DFT results

HSEsol run on InAl5As6 (C2), (100) slab, 18.3 Å film finished: VBM depth below vacuum = 5.76 eV
LDA run on iron difluoride, thin film exposing the (001) face, about 10 Å thick (remark: not the ground state) finished: VBM depth below vacuum = 5.25 eV